compound	space group	case	functional	remark	result
K4SnPbSe2Te2	Pm	-	r²SCAN+rVV10+SOC	-	E<sub>f</sub> -1.0 eV atom⁻¹
Li2NaZnF6	Fm-3m	-	HSE06	-	E<sub>f</sub> -2.1 eV atom⁻¹
rhombohedral ordered Cd<sub>0.6</sub>Zn<sub>0.4</sub>Te	R3m	uniaxial [11-20] strain of -1.5%	HSE06	without LO-TO splitting	highest-frequency Γ mode without LO–TO splitting 186 cm⁻¹
cubic NbSnO<sub>4</sub>	P2<sub>1</sub>3	-	HSE06	-	E<sub>f</sub> -1.9 eV atom⁻¹